[r²SCAN] Be1 Cd1 Hg1 S3 [#156]: ΔH_f = -0.63 eV atom⁻¹
[DFT-LDA] Hf5 Sn2 Ti1 [#139]: ΔH_f = -0.30 eV atom⁻¹
[GGA-PBEsol] Ge3 Se1 [#63]: ΔH_f = 0.14 eV atom⁻¹
[PET-OMat-S+D3(BJ) (machine-learned potential)] Al1 Ga1 Li2 S3 Se1 [#1]: ΔH_f = -1.19 eV atom⁻¹
[PET-OMat-S+D3(BJ) (machine-learned potential)] Hf3SeS4Te [P1]: ΔH_f = -1.49 eV atom⁻¹
[r²SCAN] Ba2 Mg1 S3 [#71]: ΔH_f = -2.01 eV atom⁻¹
[HSE] Nb1 Pd2 Ta1 [#123] (remark: doubtful: it includes the strain energy of another functional's geometry): ΔH_f = -0.37 eV atom⁻¹
[optPBE-vdW] Cr2 Ir1 [#227]: ΔH_f = -0.12 eV atom⁻¹
[GGA-PBEsol] MoAs2 [Fd-3m]: ΔH_f = 0.75 eV atom⁻¹
[GGA-PBEsol] B2 Ru3 Sc1 [#191]: ΔH_f = -0.45 eV atom⁻¹
[BEEF-vdW] Pt5 Zn1 [#12]: ΔH_f = -0.19 eV atom⁻¹
[DFT-LDA] Hf1 Ir1 Li1 Si1 [#216]: ΔH_f = -0.85 eV atom⁻¹